| Crystal | Space group | Case | Method | Remark | Calculated VBM–CBM gap [eV] |
|---|---|---|---|---|---|
| NaBaCdBi | F-43m | - | AM05 | - | 0.38 |
| Fe4Ga3Ge | P4/mmm | - | HSE | doubtful: it relaxed to a cell whose proportions differ from the given one's by over 8% | 0.00 |
| ordered Hg0.5Zn0.5Se0.5Te0.5 | Pmn21 | +1% axial strain along [100] at fixed cross-section | HSE | - | 0.52 |
| C10H8Br2Cl2N2Pt | P-1 | - | HSE06+D3(BJ) | - | 3.33 |